Computed values

dehydrated a-SiO<sub>2</sub> (strained, exposed Si sites, 1.4 free OH nm⁻²), C atom (bonded to 3 H and C) of intact adsorbed BuPO3H2, 0.69 nm⁻² coverage
functional: r²SCAN on r²SCAN+rVV10 geometries
remark: one small patch, and a learned potential made the glass; the surface is metastable, as it has a lower form; at best metastable, as a reacted form is lower
Bader charge on C in the ground state: 0.01 e
C Bader charge (core-hole state, incl. hole charge): -1.09 e
gain in QTAIM electron population of the adsorbate due to the core hole (exaggerates the charge transfer): 0.04